{"formula": "Al-terminated γ-TiAl(110) surface with adsorbed Al(CH3CH(CH2)CH3)F2", "xc": "optB88-vdW//rev-vdW-DF2", "remark": "the same calculation in rev-vdW-DF2 missed its lab check", "adsorption energy E_ads (negative = bound) [eV]": -2.10, "formation energy w.r.t. Al(s) + CH4(g) + HF(g) + H2(g) [eV]": -2.52}
{"formula": "SiMe3(NMe2) adsorbed on hydroxylated monoclinic HfO2(-111), with 2.3 terminal OH and 2.3 bridging OH per nm²", "case": "coverage 0.76 per nm², intact", "xc": "r²SCAN+rVV10", "remark": "not checked against measurements", "adsorption energy (negative if bound) [eV]": -1.25}
{"formula": "RhCl(CO)2 on Rh(111) with 6.0 preadsorbed O atoms per nm²", "case": "A = 1.01 nm²", "xc": "optB88-vdW//rev-vdW-DF2", "remark": "the same calculation in rev-vdW-DF2 missed its lab check on clean surfaces", "adsorption energy E_ads (negative = bound) [eV]": -2.62, "coverage-induced change in adsorption energy from the clean surface (positive if weaker) [eV]": 0.92}
{"formula": "acetylacetone (enol) adsorbed on Si(110), with one H on each top Si atom", "case": "intact molecule, surface coverage 0.80 nm^-2", "xc": "ωB97M-V//r²SCAN+rVV10", "remark": "not checked against measurements; at best metastable, as a reacted form is lower in r2SCAN+rVV10", "adsorption energy (negative if bound) [eV]": -0.48}
{"formula": "MoCl5/β-Si3N4(0001) with 6.0 OH and 6.0 NH per nm²", "case": "intact molecule, surface coverage 0.67 nm^-2", "xc": "rev-vdW-DF2//r²SCAN+rVV10", "remark": "not checked against measurements; the surface is metastable, as it has a lower form; a bond of the surface opens", "adsorption energy (negative if bound) [eV]": -1.21}
{"formula": "cyclo[CH2CH2CH2CH2CH2CH2] adsorbed on Ir(211)", "xc": "optB88-vdW//rev-vdW-DF2", "remark": "the same calculation in rev-vdW-DF2 missed its lab check", "adsorption energy E_ads (negative = bound) [eV]": -0.91, "ΔEf [CH4(g)/H2(g) reference] [eV]": 2.91}
{"formula": "Cl2 on an a-SiO2 surface with an OH density of 4.1 nm⁻²", "case": "intact molecule, surface coverage 0.69 nm^-2", "xc": "ωB97M-V//r²SCAN+rVV10", "remark": "the same calculation in r2SCAN+rVV10 missed its lab check; one small patch, and a learned potential made the glass; the surface is metastable, as it has a lower form", "adsorption energy (negative if bound) [eV]": -0.42}
{"formula": "H2S adsorbed on chlorinated α-Al2O3(0001), with 5.1 terminal Cl and 5.1 bridging OH per nm²", "case": "intact molecule, surface coverage 0.73 nm^-2", "xc": "HSE06-D3//r²SCAN+rVV10", "remark": "not checked against measurements", "adsorption energy (negative if bound) [eV]": -0.45}
{"formula": "SiHMe3 adsorbed on Ru(0001), with a full layer of H in fcc hollows", "case": "intact molecule, surface coverage 0.99 nm^-2", "xc": "rev-vdW-DF2", "remark": "not checked against measurements", "adsorption energy (negative if bound) [eV]": -0.33}
{"formula": "NH3 adsorbed on GaAs(100)-(2×2), ending in As dimers with one H each", "case": "coverage 0.78 per nm², intact", "xc": "rev-vdW-DF2//r²SCAN+rVV10", "remark": "not checked against measurements", "adsorption energy (negative if bound) [eV]": -0.28}
{"formula": "SiH2I2 adsorbed on Si-terminated HfSi(210) (axes b < c < a)", "xc": "rev-vdW-DF2", "remark": "this method missed its lab check; some starts fell apart, so it may be short-lived", "adsorption energy E_ads (negative = bound) [eV]": -2.08, "reaction energy to form it from the gases HI, SiH4 and H2 [eV]": -3.41}
{"formula": "atomic F adsorbed on GaN(10-10), with one F on each top Ga and one H on each top N", "case": "adsorbate surface density 1.01 × 10¹⁸ m⁻²", "xc": "RPBE-D3//r²SCAN+rVV10", "remark": "not checked against measurements; the program warned about an electronic state; a self-trapped state could be lower; the gap nearly closes, so it's sensitive to the cell and method", "adsorption energy (negative if bound) [eV]": -1.44, "adsorption energy referenced to half a gas-phase F2 molecule [eV]": -0.46}
{"formula": "ZrCl4/RuAl(110), clean surface", "case": "intact molecule, surface coverage 1.00 nm^-2", "xc": "vdW-DF2", "remark": "the same calculation in r2SCAN+rVV10 missed its lab check", "adsorption energy (negative if bound) [eV]": -1.47}
{"formula": "C2H4 on Cl-terminated Si0.5Ge0.5(100)-(2×1), with one Cl per dimer atom", "case": "intact molecule, surface coverage 0.82 nm^-2", "xc": "r²SCAN+rVV10", "remark": "not checked against measurements; one random arrangement of the alloy; at best metastable, as a reacted form is lower in r2SCAN+rVV10", "adsorption energy (negative if bound) [eV]": -0.17}
{"formula": "Ta(NtBu)(NEt2)3 adsorbed on hydroxylated monoclinic ZrO2(-111), with 4.5 bridging OH per nm²", "case": "coverage 0.56 per nm², intact", "xc": "r²SCAN+rVV10", "remark": "not checked against measurements", "adsorption energy (negative if bound) [eV]": -1.51}
{"formula": "CuCl adsorbed on Al-terminated θ-CuAl2(001) precovered with 2.7 Al per nm²", "case": "A = 1.46 nm²", "xc": "optB88-vdW//rev-vdW-DF2", "remark": "the same calculation in rev-vdW-DF2 missed its lab check on clean surfaces; the surface itself rearranges; an adsorbed state may be short-lived", "adsorption energy E_ads (negative = bound) [eV]": -3.86}
{"formula": "H2S adsorbed on hydroxylated bixbyite Y2O3(111), with 3.1 bridging OH per nm²", "case": "coverage 0.52 per nm², intact", "xc": "ωB97M-V//r²SCAN+rVV10", "remark": "not checked against measurements; at best metastable, as a reacted form is lower in r2SCAN+rVV10", "adsorption energy (negative if bound) [eV]": -0.53}
{"formula": "CF3COOH precursor or reactant on an unpassivated monoclinic WO3(001) surface", "case": "intact molecule, surface coverage 0.92 nm^-2", "xc": "rev-vdW-DF2//r²SCAN+rVV10", "remark": "not checked against measurements", "adsorption energy (negative if bound) [eV]": -1.05}
{"formula": "atomic F adsorbed on Al-terminated Al3Ti(110)", "xc": "r²SCAN+rVV10//rev-vdW-DF2", "remark": "the same calculation in rev-vdW-DF2 missed its lab check", "adsorption energy E_ads (negative = bound) [eV]": -5.25, "ΔEf [HF(g)/H2(g) reference] [eV]": -1.58}
{"formula": "MoO2I2 on the Si-terminated (110) surface of Mo5Si3", "xc": "rev-vdW-DF2", "remark": "this method missed its lab check", "adsorption energy E_ads (negative = bound) [eV]": -3.43, "formation energy w.r.t. Mo(s) + HI(g) + H2O(g) + H2(g) [eV]": -4.01}
{"formula": "CH2CHCCH adsorbed on the Al/Rh-terminated RhAl(110) surface", "xc": "RPBE//rev-vdW-DF2", "remark": "the same calculation in rev-vdW-DF2 missed its lab check", "adsorption energy E_ads (negative = bound) [eV]": -1.19, "ΔEf [CH4(g)/H2(g) reference] [eV]": 5.93}
{"formula": "HCl adsorbed on amorphous Si2N2O with 1.7 NH2, 3.4 OH and 3.4 NH per nm²", "case": "coverage 0.85 per nm², intact", "xc": "RPBE-D3//r²SCAN+rVV10", "remark": "not checked against measurements; one small patch, and a learned potential made the glass; the surface is metastable, as it has a lower form; at best metastable, as a reacted form is lower in r2SCAN+rVV10", "adsorption energy (negative if bound) [eV]": -0.50}
{"formula": "HfCp2Me2 adsorbed on bare Cu2O(111)", "case": "intact molecule, surface coverage 0.81 nm^-2", "xc": "r²SCAN+rVV10 in VASP", "remark": "not checked against measurements; the surface is metastable, as it has a lower form; at best metastable, as a reacted form is lower in r2SCAN+rVV10", "adsorption energy (negative if bound) [eV]": -1.81}
{"formula": "Si3H8 on the Si-terminated (110) surface of Mo3Si", "xc": "r²SCAN+rVV10//rev-vdW-DF2", "remark": "the same calculation in rev-vdW-DF2 missed its lab check", "adsorption energy E_ads (negative = bound) [eV]": -2.26, "ΔEf [SiH4(g)/H2(g) reference] [eV]": -2.07}
{"formula": "SiH3(OH) adsorbed on bare Cu(111)", "case": "coverage 1.14 per nm², intact", "xc": "rev-vdW-DF2", "remark": "the same calculation in r2SCAN+rVV10 missed its lab check; at best metastable, as a reacted form is lower in r2SCAN+rVV10", "adsorption energy (negative if bound) [eV]": -0.43}
{"formula": "adsorbed ethanol on the bare (110) surface of tungsten", "case": "intact molecule, surface coverage 0.88 nm^-2", "xc": "RPA@PBEsol//r²SCAN+rVV10", "remark": "not checked against measurements", "adsorption energy (negative if bound) [eV]": -0.85}
{"formula": "(CH3)3CNH2 adsorbed on the nitrogen-terminated (10-11) face of epsilon-phase TaN", "xc": "RPBE//rev-vdW-DF2", "remark": "the same calculation in rev-vdW-DF2 missed its lab check", "adsorption energy E_ads (negative = bound) [eV]": -1.05, "reaction energy to form it from the gases CH4, NH3 and H2 [eV]": 2.28}
{"formula": "CH3OH on Mo(110) with 6.2 preadsorbed Br atoms per nm²", "case": "A = 1.12 nm²", "xc": "RPBE//rev-vdW-DF2", "remark": "the same calculation in rev-vdW-DF2 missed its lab check on clean surfaces", "adsorption energy E_ads (negative = bound) [eV]": -0.04, "coverage-induced change in adsorption energy from the clean surface (positive if weaker) [eV]": 0.24}
{"formula": "SiH(CH3)3 on Ni(111)", "xc": "rev-vdW-DF2", "remark": "this method missed its lab check", "adsorption energy E_ads (negative = bound) [eV]": -0.41, "reaction energy to form it from the gases CH4, SiH4 and H2 [eV]": 0.27}
{"formula": "adsorbed SiCl4 on β-Ga2O3(010) after fluorination to 2.9 terminal plus 8.7 bridging F per nm²", "case": "intact molecule, surface coverage 0.73 nm^-2", "xc": "rev-vdW-DF2//r²SCAN+rVV10", "remark": "not checked against measurements; the surface is metastable, as it has a lower form; at best metastable, as a reacted form is lower in r2SCAN+rVV10", "adsorption energy (negative if bound) [eV]": -0.53}
{"formula": "adsorbed SiI3N(CH3)2 on Si-terminated tetragonal WSi2(112)", "xc": "optB88-vdW//rev-vdW-DF2", "remark": "the same calculation in rev-vdW-DF2 missed its lab check", "adsorption energy E_ads (negative = bound) [eV]": -1.30, "formation energy relative to CH4(g), NH3(g), SiH4(g), HI(g) and H2(g) [eV]": -2.06}
{"formula": "AlCl2I adsorbed on Al/Ir-terminated IrAl(110)", "xc": "rev-vdW-DF2", "remark": "this method missed its lab check", "adsorption energy E_ads (negative = bound) [eV]": -2.71, "formation energy w.r.t. Al(s) + HCl(g) + HI(g) + H2(g) [eV]": -5.61}